Within r2SCAN+rVV10//rev-vdW-DF2, CH3NH2(ads) → CH3(ads) + NH2(ads) on Mo/Si-terminated t-MoSi2(110) (remark: the same calculation in rev-vdW-DF2 missed its lab check) is found to have a forward barrier E_a,fwd, referenced to the adsorbed reactant of 2.48 eV and an energy of the activated complex relative to the reactant in the gas phase of 1.05 eV. Within rev-vdW-DF2, the reaction tmm* → CH2CCH2* + CH2* on Al-terminated NiAl(100) (tmm: trimethylenemethane) (remark: this method missed its lab check) is found to have a forward barrier E_a,fwd, referenced to the adsorbed reactant of 2.05 eV. the reaction Rh(CH2CHCH2)(CO)2* → Rh(CO)2* + CH2CHCH2* on Rh(111) precovered with 9.9 H per nm² (1.01 nm² cell) was studied in r2SCAN+rVV10//rev-vdW-DF2 (remark: the same calculation in rev-vdW-DF2 missed its lab check on clean surfaces' barriers; the barrier may be too high, as the path starts above the reactants' lowest state; the slab's lower magnetic state isn't used), where its forward barrier E_a,fwd, referenced to the adsorbed reactant equals 1.66 eV, its energy of the activated complex relative to the reactant in the gas phase equals -1.86 eV and its ΔE_a,app (covered − clean), with gas-phase reference states equals 1.42 eV. Within r2SCAN+rVV10//rev-vdW-DF2, the bond-breaking step CH3CH2OH* → CH3CH2O* + H* on chlorine-precovered molybdenum (110), 8.9 Cl nm⁻² (supercell area of 1.12 nm²) (remark: the same calculation in rev-vdW-DF2 missed its lab check on clean surfaces' barriers) is found to have a forward barrier E_a,fwd, referenced to the adsorbed reactant of 0.65 eV and an energy of the activated complex relative to the reactant in the gas phase of 0.33 eV.